Q: What does r2SCAN+rVV10 give for orthorhombic Bi$_{2}$I$_{3}$Cl$_{3}$ in F222?
A: The density is 4.96 g/cm³ and the cohesive energy is 2.52 eV/atom.

Q: What does r2SCAN give for rhombohedral Mg$_{2}$AsI in R-3m?
A: The formation energy is -0.87 eV per atom.

Task: estimate the r2SCAN result for ScMoNi6 in Pmm2.
Answer: net magnetic moment 0.00 μB per atom

Task: estimate the HSE06 result for orthorhombic Sr$_{2}$MnInO$_{5}$ in Ima2.
Answer: narrowing of the HSE06 gap on aligning the spins 1.67 eV and HSE06 gap with parallel spins 1.30 eV

Q: What does r2SCAN give for monoclinic Pr$_{2}$NiScO$_{6}$ in P2$_{1}$/c (remark: 4f moments left out; the magnetic order is undecided)?
A: The net magnetic moment is 0.10 μB per atom.

Task: estimate the PBE result for hexagonal TbCd$_{2}$ in P6/mmm.
Answer: formation energy -0.34 eV per atom

Task: estimate the r2SCAN result for tetragonal YPaBr$_{8}$ in I-4.
Answer: electronic permittivity by r2SCAN 5.30

Q: What does the RPA on formation and cohesion (on PBEsol's orbitals) give for orthorhombic calcium tin oxide (remark: from white Sn)?
A: The formation energy by the RPA is -2.49 eV per atom.